Simulation summary

1. Ir3PtCu2B3 in Amm2: DFT-r2SCAN number of electrons in occupied 5d states per Ir atom 7.8, band center ε_5d − EF of occupied Ir states -3.98 eV, number of electrons in occupied 5d states per Pt atom 8.9, band center ε_5d − EF of occupied Pt states -4.65 eV, number of electrons in occupied 3d states per Cu atom 9.8, band center ε_3d − EF of occupied Cu states -2.84 eV
2. Sc4ZnGa3 in Pmm2: DFT-r2SCAN number of electrons in occupied 3d states per Sc atom 1.9, band center ε_3d − EF of occupied Sc states -1.44 eV, number of electrons in occupied 3d states per Zn atom 9.9, band center ε_3d − EF of occupied Zn states -7.31 eV, number of electrons in occupied 4s states per Ga atom 1.2, band center ε_4s − EF of occupied Ga states -6.57 eV
3. CdNpI6 in P-31m: r2SCAN+rVV10 number of electrons in occupied 4d states per Cd atom 10, normalized first moment of the occupied Cd 4d projected density of states about the VBM -8.00 eV, number of electrons in occupied 6d states per Np atom 2.4, number of electrons in occupied 5f states per Np atom 4.0, normalized first moment of the occupied Np 5f projected density of states about the VBM -0.86 eV, number of electrons in occupied 5p states per I atom 5.2
4. La2Pt3Zn2 in Cmcm: DFT-r2SCAN number of electrons in occupied 5d states per La atom 2.2, band center ε_5d − EF of occupied La states -3.13 eV, number of electrons in occupied 4f states per La atom 0.2, band center ε_4f − EF of occupied La states -2.38 eV, number of electrons in occupied 5d states per Pt atom 9.1, band center ε_5d − EF of occupied Pt states -3.35 eV
5. Mn14FeGa in Cmmm: DFT-r2SCAN number of electrons in occupied 3d states per Mn atom 5.6, band center ε_3d − EF of occupied Mn states -3.41 eV, number of electrons in occupied 3d states per Fe atom 6.9, band center ε_3d − EF of occupied Fe states -1.54 eV, number of electrons in occupied 4s states per Ga atom 1.4, band center ε_4s − EF of occupied Ga states -7.37 eV
6. YbFe2O4 in C2/m: r2SCAN+U number of electrons in occupied 5d states per Yb atom 1.1, band center ε_5d − EF of occupied Yb states -4.83 eV, number of electrons in occupied 4f states per Yb atom 13.3, band center ε_4f − EF of occupied Yb states -1.73 eV, number of electrons in occupied 3d states per Fe atom 5.9, band center ε_3d − EF of occupied Fe states -6.28 eV
7. Zr2AuGa2 in P4/mbm: DFT-r2SCAN number of electrons in occupied 4p states per Ga atom 2.5, band center ε_4p − EF of occupied Ga states -3.25 eV
8. Zn2GeSiP4 in I-4: DFT-r2SCAN number of electrons in occupied 3d states per Zn atom 10, normalized first moment of the occupied Zn 3d projected density of states about the VBM -6.84 eV, number of electrons in occupied 4s states per Ge atom 1.3, normalized first moment of the occupied Ge 4s projected density of states about the VBM -9.93 eV, number of electrons in occupied 4p states per Ge atom 2.4, number of electrons in occupied 3p states per Si atom 2.4
9. Y3Sc3ReTe2 in P-62m: DFT-r2SCAN number of electrons in occupied 4d states per Y atom 2.3, band center ε_4d − EF of occupied Y states -2.21 eV, number of electrons in occupied 3d states per Sc atom 1.9, band center ε_3d − EF of occupied Sc states -1.68 eV, number of electrons in occupied 5d states per Re atom 6.2, band center ε_5d − EF of occupied Re states -2.11 eV
10. SrAu2BiSb in P21/m: r2SCAN+rVV10 number of electrons in occupied 5s states per Sb atom 1.8, band center ε_5s − EF of occupied Sb states -9.90 eV, number of electrons in occupied 5p states per Sb atom 4.0, band center ε_5p − EF of occupied Sb states -3.42 eV
11. G-phase Ta6Co16Ge7: DFT-r2SCAN number of electrons in occupied 5d states per Ta atom 4.0, band center ε_5d − EF of occupied Ta states -2.73 eV, number of electrons in occupied 3d states per Co atom 7.9, band center ε_3d − EF of occupied Co states -2.35 eV, number of electrons in occupied 4s states per Ge atom 1.3, band center ε_4s − EF of occupied Ge states -10.47 eV
12. TeSO4 in Cc: DFT-r2SCAN number of electrons in occupied 5s states per Te atom 1.5, normalized first moment of the occupied Te 5s projected density of states about the VBM -9.07 eV, number of electrons in occupied 5p states per Te atom 1.8, normalized first moment of the occupied Te 5p projected density of states about the VBM -5.33 eV, number of electrons in occupied 3p states per S atom 2.1, normalized first moment of the occupied S 3p projected density of states about the VBM -5.34 eV
13. Cu2MgSbSe4 in I-42m: r2SCAN+rVV10 number of electrons in occupied 3d states per Cu atom 9.7, band center ε_3d − EF of occupied Cu states -2.27 eV, number of electrons in occupied 5s states per Sb atom 1.8, band center ε_5s − EF of occupied Sb states -9.58 eV, number of electrons in occupied 5p states per Sb atom 2.5, number of electrons in occupied 4p states per Se atom 4.8
14. CrFe14Ge in Cmmm: DFT-r2SCAN number of electrons in occupied 3d states per Cr atom 5.0, band center ε_3d − EF of occupied Cr states -3.13 eV, number of electrons in occupied 3d states per Fe atom 6.8, band center ε_3d − EF of occupied Fe states -2.54 eV, number of electrons in occupied 4s states per Ge atom 1.5, band center ε_4s − EF of occupied Ge states -10.03 eV
15. SrB2Se4 in R-3: r2SCAN+rVV10 number of electrons in occupied 2p states per B atom 2.3, number of electrons in occupied 4p states per Se atom 4.5, normalized first moment of the occupied Se 4p projected density of states about the VBM -2.14 eV
16. KS3 in P21/c: r2SCAN+rVV10 number of electrons in occupied 3p states per K atom 6.0, normalized first moment of the occupied K 3p projected density of states about the VBM -13.29 eV, number of electrons in occupied 3p states per S atom 4.3, normalized first moment of the occupied S 3p projected density of states about the VBM -3.30 eV
17. NaN2HO6 in C2/c: DFT-r2SCAN number of electrons in occupied 2p states per N atom 1.8, normalized first moment of the occupied N 2p projected density of states about the VBM -7.76 eV, number of electrons in occupied 1s states per H atom 0.5, normalized first moment of the occupied H 1s projected density of states about the VBM -9.30 eV, number of electrons in occupied 2p states per O atom 4.5, normalized first moment of the occupied O 2p projected density of states about the VBM -3.22 eV
18. SrNi2B2 in Cmcm: DFT-r2SCAN number of electrons in occupied 3d states per Ni atom 8.8, band center ε_3d − EF of occupied Ni states -2.69 eV, number of electrons in occupied 2p states per B atom 2.9, band center ε_2p − EF of occupied B states -4.02 eV
19. Zr5Ni in P4/mmm: DFT-r2SCAN number of electrons in occupied 4d states per Zr atom 3.1, band center ε_4d − EF of occupied Zr states -1.55 eV, number of electrons in occupied 3d states per Ni atom 8.8, band center ε_3d − EF of occupied Ni states -2.21 eV
20. NbNiSn in F-43m: DFT-r2SCAN number of electrons in occupied 4d states per Nb atom 4.3, band center ε_4d − EF of occupied Nb states -3.09 eV, number of electrons in occupied 3d states per Ni atom 8.8, band center ε_3d − EF of occupied Ni states -3.23 eV, number of electrons in occupied 5s states per Sn atom 1.3, band center ε_5s − EF of occupied Sn states -8.99 eV
21. C18H26N2O10P2 in P-1: r2SCAN+rVV10 number of electrons in occupied 2p states per O atom 4.9, normalized first moment of the occupied O 2p projected density of states about the VBM -2.72 eV, number of electrons in occupied 2p states per N atom 3.5, normalized first moment of the occupied N 2p projected density of states about the VBM -6.39 eV
22. Mg2RhAg in Fm-3m: DFT-r2SCAN number of electrons in occupied 4d states per Rh atom 9.0, band center ε_4d − EF of occupied Rh states -2.00 eV, number of electrons in occupied 4d states per Ag atom 9.9, band center ε_4d − EF of occupied Ag states -5.58 eV
23. Cs8O3I2 in C2/m: r2SCAN+rVV10 number of electrons in occupied 5p states per Cs atom 5.9, normalized first moment of the occupied Cs 5p projected density of states about the VBM -8.70 eV, number of electrons in occupied 2p states per O atom 5.4, normalized first moment of the occupied O 2p projected density of states about the VBM -0.29 eV, number of electrons in occupied 5p states per I atom 5.7, normalized first moment of the occupied I 5p projected density of states about the VBM -2.83 eV
24. UNi2Ge2 in I4/mmm: DFT-r2SCAN number of electrons in occupied 6d states per U atom 2.8, band center ε_6d − EF of occupied U states -3.21 eV, number of electrons in occupied 5f states per U atom 2.9, band center ε_5f − EF of occupied U states -0.82 eV, number of electrons in occupied 3d states per Ni atom 8.9, band center ε_3d − EF of occupied Ni states -2.16 eV